DFT results

## PbZn8Sn3O16 (P2)
hybrid DFT (HSE06) results
computed Eg (direct): 2.77 eV
computed band gap with SOC: 2.78 eV

## tetragonal NbGa3(001)/cubic SrTiO3(100) contact
r2SCAN+rVV10 with HSE06 band edges results
remark: this method failed a lab check: a barrier's change between two metals on one substrate
ΦBn: 0.460 eV
ΦBp: 2.88 eV

## Pm-3m ZrRh3(100) on Fm-3m MgO(100)
r2SCAN+rVV10 results
remark: this method failed a lab check: work of separation
interface separation energy: 1.09 J m-2

## Zn2Mn3Cr4SbS8 (P31m, no. 157)
DFT (r2SCAN) results
crystallographic density Dx: 4.71 g/cm³
energy above the convex hull of competing phases: 186 meV per atom
atomization energy per atom: 3.65 eV per atom
N(EF): 0.29 per eV per atom

## WSSe/WSe2 van der Waals heterostructure
r2SCAN+rVV10 with HSE06 band edges results
remark: this method failed a lab check: barrier for holes
Ev(bottom layer) - Ev(top layer): -0.0113 eV

## HfO2(110) [Pca21] with a SiO2(001) [P41212] overlayer, coincidence cell 2
r2SCAN+rVV10 with HSE06 band edges results
Ev(film) - Ev(substrate): 0.168 eV
Ec(film) - Ec(substrate): 1.68 eV

## trigonal PdTe2(0001) on cubic AlSb(110)
r2SCAN+rVV10 results
minimum atom–atom distance between film and substrate: 2.67 Å
dipole-induced potential shift at the interface: 0.320 eV

## HfNF (I41md)
DFT (r2SCAN) results
crystallographic density Dx: 7.82 g/cm³
atomization energy per atom: 6.61 eV per atom

## Ca2MgP2 (Cmc21)
DFT (r2SCAN) results
heat of formation: -1.25 eV per atom

## Ta(110) on top of polar orthorhombic hafnia-structured ZrO2(110)
r2SCAN+rVV10 results
interfacial spacing d: 1.43 Å

## NaNd3Pt8 (R3m)
DFT (r2SCAN) results
−ΔE for reaction with Mg(s): 0.92 eV per Mg atom
first-stage gravimetric Mg uptake capacity: 2.4 %

## cubic Ar(111) on trigonal Si3N4(10-10)
r2SCAN+rVV10 results
interface separation energy: 0.212 J m-2
minimum atom–atom distance between film and substrate: 2.62 Å
dipole-induced potential shift at the interface: -0.818 eV

## cubic Ir(111) on tetragonal ZrO2(101)
r2SCAN+rVV10 results
minimum atom–atom distance between film and substrate: 2.07 Å
dipole-induced potential shift at the interface: 0.563 eV

## tetragonal RbAgO(110) on hexagonal BN(0001)
r2SCAN+rVV10 results
interface separation energy: 0.311 J m-2
minimum atom–atom distance between film and substrate: 3.23 Å
dipole-induced potential shift at the interface: -0.0961 eV

## tetragonal AuBr(001) with a cubic BaSe(100) overlayer
r2SCAN+rVV10 with HSE06 band edges results
Ev(film) - Ev(substrate): 0.738 eV
Ec(film) - Ec(substrate): 0.901 eV

## Cd(0001) contact to ML WS2
r2SCAN+rVV10 with HSE06 band edges results
remark: this method failed a lab check: a barrier's change between two contacts, against spectra
ΦBn: 0.307 eV
ΦBp: 1.76 eV